DFT results

ωB97M-V/SMD//B3LYP-D4 with 12 explicit outer waters predicts that the conversion of [MoF3(OH)(H2O)2] to [MoF4(H2O)2] in water with uptake of HF and release of H2O (remark: not checked against measurements, and ωB97M-V/SMD's mean absolute error on binding constants is 1.8 log units) has a base-10 logarithm of the equilibrium constant at 25 °C of 3.6 and a standard Gibbs energy of reaction (ΔrG°) at 25 °C of -20.8 kJ/mol.
ωB97M-V/C-PCM//B3LYP-D4 with no outer waters gives the ligand exchange [Ti(OH)4(H2O)2] + C3H7NO3 → [Ti(C3H6NO3)(OH)3(H2O)] + 2 H2O in water (ligand, in any protonation state: L-serinate) (remark: not checked against measurements, and ωB97M-V/SMD's mean absolute error on binding constants is 8.1 log units) a base-10 logarithm of the equilibrium constant at 25 °C of 10.9.
r2SCAN-D4/SMD//B3LYP-D4 with 12 explicit outer waters predicts that the reaction of [TaO(OH)4(H2O)]⁻ with HF in water to give [TaF(OH)5]⁻ and H2O (remark: not checked against measurements, and ωB97M-V/SMD's mean absolute error on binding constants is 1.8 log units) has a base-10 logarithm of the equilibrium constant at 25 °C of 6.4.
ωB97M-V/SMD//B3LYP-D4 with 12 explicit outer waters plus a DLPNO-CCSD(T) correction found without them predicts that [TiO(H2O)5]^2+ + H3PO4 <=> [TiO(H3PO4)(H2O)4]^2+ + H2O (aqueous) (ligand, in any protonation state: phosphate) (remark: not checked against measurements, and ωB97M-V/SMD's mean absolute error on binding constants is 1.8 log units) has a base-10 logarithm of the equilibrium constant at 25 °C of -0.7.
LC-ωPBE-D3(BJ)/SMD//B3LYP-D4 with no outer waters gives the reaction of [TeO(OH)5]⁻ with C2H4O2 in water to give [TeO(C2H3O2)(OH)4]⁻ and H2O (ligand, in any protonation state: acetate) (remark: not checked against measurements, and ωB97M-V/SMD's mean absolute error on binding constants is 8.1 log units) a base-10 logarithm of the equilibrium constant at 25 °C of -1.1.
ωB97M-V/C-PCM//B3LYP-D4 with no outer waters predicts that the reaction [MoO3(C2H4NO2)(OH)]²⁻ + C2H5NO2 ⇌ [MoO3(C2H4NO2)2]²⁻ + H2O in aqueous solution (ligand, in any protonation state: glycinate) (remark: not checked against measurements, and ωB97M-V/SMD's mean absolute error on binding constants is 8.1 log units) has a base-10 logarithm of the equilibrium constant at 25 °C of 6.3.
PBE0-D3(BJ)/SMD//B3LYP-D4 with no outer waters and a literature proton hydration energy predicts that the aqueous equilibrium [ReO3(OH)(H2O)] + Cl⁻ + H⁺ ⇌ [ReO3Cl(H2O)2] (remark: not checked against measurements, and ωB97M-V/SMD's mean absolute error on binding constants is 8.1 log units) has a base-10 logarithm of the equilibrium constant at 25 °C of 2.2.
r2SCAN-D4/SMD//B3LYP-D4 with no outer waters gives the reaction [SiO(C6H4O2)(OH)2]²⁻ + C6H6O2 ⇌ [Si(C6H4O2)2(OH)2]²⁻ + H2O in aqueous solution (ligand, in any protonation state: catecholate) (remark: not checked against measurements, and ωB97M-V/SMD's mean absolute error on binding constants is 8.1 log units) a base-10 logarithm of the equilibrium constant at 25 °C of 11.1.
ωB97M-V/C-PCM//B3LYP-D4 with no outer waters gives [Zr(OH)2(H2O)6]^2+ + H3PO4 <=> [Zr(H2PO4)(OH)(H2O)6]^2+ + H2O (aqueous) (ligand, in any protonation state: phosphate) (remark: not checked against measurements, and ωB97M-V/SMD's mean absolute error on binding constants is 8.1 log units) a base-10 logarithm of the equilibrium constant at 25 °C of 4.1.
r2SCAN-D4/SMD//B3LYP-D4 with 12 explicit outer waters predicts that the reaction of [Sb(OH)6]⁻ with H2O2 in water to give [Sb(HO2)(OH)5]⁻ and H2O (ligand, in any protonation state: peroxide) (remark: not checked against measurements, and ωB97M-V/SMD's mean absolute error on binding constants is 1.8 log units) has a base-10 logarithm of the equilibrium constant at 25 °C of 1.8.
ωB97M-V/SMD//B3LYP-D4 with no outer waters predicts that the conversion of [Sb(OH)3] to [Sb(C2H6O7P2)(OH)(H2O)] in water with uptake of C2H8O7P2 and release of H2O (ligand, in any protonation state: 1-hydroxyethane-1,1-diphosphonate) (remark: not checked against measurements, and ωB97M-V/SMD's mean absolute error on binding constants is 8.1 log units) has a base-10 logarithm of the equilibrium constant at 25 °C of 7.3 and a standard Gibbs energy of reaction (ΔrG°) at 25 °C of -41.6 kJ/mol.
ωB97M-V/C-PCM//B3LYP-D4 with no outer waters predicts that [TiO(OH)4]2- + C2H2O4 = [TiO(C2O4)(OH)2]2- + 2 H2O (aqueous) (ligand, in any protonation state: oxalate) (remark: not checked against measurements, and ωB97M-V/SMD's mean absolute error on binding constants is 8.1 log units) has a base-10 logarithm of the equilibrium constant at 25 °C of 30.9.
ωB97M-V/SMD//B3LYP-D4 with no outer waters gives the conversion of [Si(OH)4] to [Si(C4H5O6)(OH)3] in water with uptake of C4H6O6 and release of H2O (ligand, in any protonation state: L-tartrate) (remark: not checked against measurements, and ωB97M-V/SMD's mean absolute error on binding constants is 8.1 log units) a base-10 logarithm of the equilibrium constant at 25 °C of -1.6 and a standard Gibbs energy of reaction (ΔrG°) at 25 °C of 9.1 kJ/mol.
DLPNO-CCSD(T)/CBS//B3LYP-D4 plus ωB97M-V/SMD solvation with no outer waters predicts that the ligand exchange [Ti(OH)4(H2O)2] + C3H6O3 → [Ti(C3H4O3)(OH)2(H2O)2] + 2 H2O in water (ligand, in any protonation state: L-lactate) (remark: not checked against measurements, and ωB97M-V/SMD's mean absolute error on binding constants is 8.1 log units) has a base-10 logarithm of the equilibrium constant at 25 °C of 10.6.
ωB97M-V/SMD//B3LYP-D4 with 12 explicit outer waters gives the reaction [Ge(OH)6]²⁻ + H2O2 ⇌ [Ge(HO2)(OH)5]²⁻ + H2O in aqueous solution (ligand, in any protonation state: peroxide) (remark: not checked against measurements, and ωB97M-V/SMD's mean absolute error on binding constants is 1.8 log units) a base-10 logarithm of the equilibrium constant at 25 °C of 3.3 and a standard Gibbs energy of reaction (ΔrG°) at 25 °C of -18.8 kJ/mol.
r2SCAN-D4/SMD//B3LYP-D4 with 12 explicit outer waters predicts that the reaction of [MoO2(HPO4)(OH)(H2O)2]⁻ with H3PO4 in water to give [MoO2(H2PO4)2(OH)(H2O)]⁻ and H2O (ligand, in any protonation state: phosphate) (remark: not checked against measurements, and ωB97M-V/SMD's mean absolute error on binding constants is 1.8 log units) has a base-10 logarithm of the equilibrium constant at 25 °C of -3.4.
LC-ωPBE-D3(BJ)/SMD//B3LYP-D4 with no outer waters gives the formation of [WO2(C2O4)(OH)2]²⁻ from [WO4]²⁻ and C2H2O4 in aqueous solution (ligand, in any protonation state: oxalate) (remark: not checked against measurements, and ωB97M-V/SMD's mean absolute error on binding constants is 8.1 log units) a base-10 logarithm of the equilibrium constant at 25 °C of 16.1.
r2SCAN-D4/SMD//B3LYP-D4 with no outer waters predicts that the aqueous equilibrium [MoOF3(OH)(H2O)] + HF ⇌ [MoOF4(H2O)] + H2O (remark: not checked against measurements, and ωB97M-V/SMD's mean absolute error on binding constants is 8.1 log units) has a base-10 logarithm of the equilibrium constant at 25 °C of 1.4.
ωB97M-V/SMD//B3LYP-D4 with 12 explicit outer waters gives the aqueous complexation of [B(OH)3] by HF to produce [BF(OH)2(H2O)] (remark: not checked against measurements, and ωB97M-V/SMD's mean absolute error on binding constants is 1.8 log units) a base-10 logarithm of the equilibrium constant at 25 °C of 1.5 and a standard Gibbs energy of reaction (ΔrG°) at 25 °C of -8.4 kJ/mol.
ωB97M-V/SMD//B3LYP-D4 with 12 explicit outer waters gives the conversion of [RuF(OH)3(H2O)2] to [RuF2(OH)2(H2O)2] in water with uptake of HF and release of H2O (remark: not checked against measurements, and ωB97M-V/SMD's mean absolute error on binding constants is 1.8 log units) a base-10 logarithm of the equilibrium constant at 25 °C of 1.0 and a standard Gibbs energy of reaction (ΔrG°) at 25 °C of -5.5 kJ/mol.
ωB97M-V/C-PCM//B3LYP-D4 with no outer waters predicts that [Ti(H3SiO4)(OH)(H2O)4]^2+ + H4SiO4 <=> [Ti(H3SiO4)2(H2O)4]^2+ + H2O (aqueous) (ligand, in any protonation state: silicate) (remark: not checked against measurements, and ωB97M-V/SMD's mean absolute error on binding constants is 8.1 log units) has a base-10 logarithm of the equilibrium constant at 25 °C of 0.3.
PBE0-D3(BJ)/SMD//B3LYP-D4 with 12 explicit outer waters gives the reaction [HfF(OH)5]²⁻ + HF ⇌ [HfF2(OH)4]²⁻ + H2O in aqueous solution (remark: not checked against measurements, and ωB97M-V/SMD's mean absolute error on binding constants is 1.8 log units) a base-10 logarithm of the equilibrium constant at 25 °C of 7.8.
ωB97M-V/SMD//B3LYP-D4 with 12 explicit outer waters plus a DLPNO-CCSD(T) correction found without them predicts that the conversion of [ZrF3(OH)(H2O)4] to [ZrF4(H2O)4] in water with uptake of HF and release of H2O (remark: not checked against measurements, and ωB97M-V/SMD's mean absolute error on binding constants is 1.8 log units) has a base-10 logarithm of the equilibrium constant at 25 °C of 8.6.
ωB97M-V/SMD//B3LYP-D4 with 12 explicit outer waters predicts that the ligand exchange [Ti(OH)4(H2O)2] + C7H6O3 → [Ti(C7H4O3)(OH)2(H2O)2] + 2 H2O in water (ligand, in any protonation state: salicylate) (remark: not checked against measurements, and ωB97M-V/SMD's mean absolute error on binding constants is 1.8 log units) has a base-10 logarithm of the equilibrium constant at 25 °C of 9.8 and a standard Gibbs energy of reaction (ΔrG°) at 25 °C of -55.8 kJ/mol.
ωB97M-V/SMD//B3LYP-D4 with 12 explicit outer waters plus a DLPNO-CCSD(T) correction found without them predicts that the aqueous equilibrium [SiO2(OH)2]²⁻ + C6H6O2 ⇌ [SiO(C6H4O2)(OH)2]²⁻ + H2O (ligand, in any protonation state: catecholate) (remark: not checked against measurements, and ωB97M-V/SMD's mean absolute error on binding constants is 1.8 log units) has a base-10 logarithm of the equilibrium constant at 25 °C of 1.6.
r2SCAN-D4/SMD//B3LYP-D4 with no outer waters gives the reaction of [SiO(OH)3]⁻ with C2H5NO2 in water to give [Si(C2H3NO2)(OH)3]⁻ and H2O (ligand, in any protonation state: acetohydroxamate) (remark: not checked against measurements, and ωB97M-V/SMD's mean absolute error on binding constants is 8.1 log units) a base-10 logarithm of the equilibrium constant at 25 °C of 3.8.
r2SCAN-D4/SMD//B3LYP-D4 with 12 explicit outer waters gives the displacement of 2 H2O from [TiO(H2O)5]²⁺(aq) by C6H8O7(aq) to form [Ti(C6H7O7)(OH)(H2O)3]²⁺(aq) (ligand, in any protonation state: citrate) (remark: not checked against measurements, and ωB97M-V/SMD's mean absolute error on binding constants is 1.8 log units) a base-10 logarithm of the equilibrium constant at 25 °C of 3.1.
r2SCAN-D4/SMD//B3LYP-D4 with no outer waters gives the conversion of [Ta(C6H4O2)(OH)3(H2O)] to [Ta(C6H4O2)2(OH)(H2O)2] in water with uptake of C6H6O2 and release of H2O (ligand, in any protonation state: catecholate) (remark: not checked against measurements, and ωB97M-V/SMD's mean absolute error on binding constants is 8.1 log units) a base-10 logarithm of the equilibrium constant at 25 °C of -0.7.
ωB97M-V/SMD//B3LYP-D4 with no outer waters gives the aqueous equilibrium [TaO(OH)4(H2O)]⁻ + C2H4O2 ⇌ [Ta(C2H3O2)(OH)5]⁻ + H2O (ligand, in any protonation state: acetate) (remark: not checked against measurements, and ωB97M-V/SMD's mean absolute error on binding constants is 8.1 log units) a base-10 logarithm of the equilibrium constant at 25 °C of 4.1 and a standard Gibbs energy of reaction (ΔrG°) at 25 °C of -23.7 kJ/mol.
ωB97M-V/SMD//B3LYP-D4 with 12 explicit outer waters predicts that [Ge(OH)6]2- + C6H6O2 = [Ge(C6H4O2)(OH)4]2- + 2 H2O (aqueous) (ligand, in any protonation state: catecholate) (remark: not checked against measurements, and ωB97M-V/SMD's mean absolute error on binding constants is 1.8 log units) has a base-10 logarithm of the equilibrium constant at 25 °C of 9.9 and a standard Gibbs energy of reaction (ΔrG°) at 25 °C of -56.4 kJ/mol.
PBE0-D3(BJ)/SMD//B3LYP-D4 with 12 explicit outer waters predicts that the aqueous-phase complexation reaction TaO(OH)3(H2O)2 + NO3⁻ + H⁺ ⇌ Ta(NO3)(OH)4(H2O) + H2O (ligand, in any protonation state: nitrate) (remark: not checked against measurements, and ωB97M-V/SMD's mean absolute error on binding constants is 1.8 log units) has a base-10 logarithm of the equilibrium constant at 25 °C of 2.5.
ωB97M-V/C-PCM//B3LYP-D4 with no outer waters gives [Zr(OH)2(H2O)6]^2+ + HF <=> [ZrF(OH)(H2O)6]^2+ + H2O (aqueous) (remark: not checked against measurements, and ωB97M-V/SMD's mean absolute error on binding constants is 8.1 log units) a base-10 logarithm of the equilibrium constant at 25 °C of 9.5.